Simulation summary

HSE06 on r2SCAN geometries gives a Ga atom (bonded to 4 O at 1.80 to 1.91 Å) in low-density a-InGaZnO₄ model with ρ = 4.75 g·cm⁻³ (quenched, defect-free, sample ID 2) (remark: such values missed their lab check; a learned potential made the glass) a C_Q (e²qQ/h) of ⁷¹Ga of -20.9 MHz.